1. orthorhombic CaNbO3 (Pnma, #62), (101) face: DFT-PBEsol E_surf 1.29 J/m^2